DFT results

Calculations on In4AlPAs4 (I-4m2) with hybrid DFT (HSE06) yield a calculated widest gap near the Fermi level of 0.959 eV and a calculated gap between filled and empty levels of 0.959 eV.
With hybrid DFT (HSE06), we obtain for tellurium-site arsenic (next to 1 Cd, 2 Mg and 1 Zn) in monoclinic MgCdZn2Te4 (Pm) (x_As = 6.25%) a calculated widest gap near the Fermi level of 1.315 eV and a largest spin moment on one atom of 0.315 μB.
With SCAN+rVV10, we obtain for Cu substituting for Mg (next to 3 S and 1 Te) in MgZn3S2Te2 (P3m1) (1 in 6) a calculated widest gap near the Fermi level of 0.514 eV and a calculated gap between filled and empty levels of 0.000 eV.
With HSE12s, we obtain for Pb5SnSe6 (P-3m1) a calculated widest gap near the Fermi level of 0.541 eV and a calculated gap between filled and empty levels of 0.541 eV.
Calculations on orthorhombic Mg2Cd2SeTe3 (Pmm2) with DD-r2SCANH yield a calculated widest gap near the Fermi level of 2.493 eV and a calculated gap between filled and empty levels of 2.493 eV.
Calculations on rubidium-site potassium in cubic Rb2LiInF6 (Fm-3m) (1-in-8 replacement) with GW (G0W0@r2SCAN) yield a calculated widest gap near the Fermi level of 9.664 eV and a calculated gap between filled and empty levels of 9.664 eV.
With DFT (LDA), we obtain for monoclinic Se2Cl (C2/m) a calculated widest gap near the Fermi level of 0.631 eV and a calculated gap between filled and empty levels of 0.631 eV.
With hybrid DFT (HSE06), we obtain for Ag substituting for S (site 2 of 3) in HfS3 (P21/m) (1 in 24) a calculated widest gap near the Fermi level of 1.405 eV and a calculated gap between filled and empty levels of 0.000 eV. In experiments on undoped HfS3 (ZrSe3 type, P21/m), the optical gap is 2.8 eV (optical absorption).
With DFT (LDA), we obtain for hexagonal ZnTe (P6422) a calculated widest gap near the Fermi level of 0.258 eV and a calculated gap between filled and empty levels of 0.258 eV. In the lab, ZnTe (zinc blende, F-43m) shows a band gap of 2.25 eV.
With HISS, we obtain for tungsten-site scandium in scheelite CaWO4 (1-in-8 replacement) a calculated widest gap near the Fermi level of 2.844 eV, a calculated gap between filled and empty levels of 1.297 eV, a net spin moment of the cell of 3 μB and a largest spin moment on one atom of 0.676 μB.
Calculations on a neutral Ag interstitial in CsAg3F6 (P1) (30-atom cell) with N12 yield a calculated widest gap near the Fermi level of 1.600 eV and a calculated gap between filled and empty levels of 0.000 eV.
With RS-DDH, we obtain for rhombohedral K2TlSbCl6 (R3) a calculated widest gap near the Fermi level of 4.324 eV and a calculated gap between filled and empty levels of 4.324 eV.
Calculations on CsVCl6 (F-43m) with hybrid DFT (HSE06) yield a calculated widest gap near the Fermi level of 2.157 eV and a calculated gap between filled and empty levels of 2.157 eV.
With hybrid DFT (HSE06), we obtain for a neutral indium vacancy (site 1 of 2) in rhombohedral CaIn2PbBr6 (R3) (supercell size: 30 atoms) a calculated widest gap near the Fermi level of 1.913 eV, a calculated gap between filled and empty levels of 0.982 eV, a net spin moment of the cell of 1 μB and a largest spin moment on one atom of 0.396 μB.
With DFT (LDA), we obtain for Sn substituting for Ga (site 2 of 2) in MnGa2S2Se2 (P1) (1 in 10) (remark: doubtful) a calculated widest gap near the Fermi level of 0.370 eV.
Calculations on trigonal Sc3In2Al3N8 (P3m1) with r2SCAN+SOC yield a calculated widest gap near the Fermi level of 1.713 eV and a calculated gap between filled and empty levels of 1.713 eV.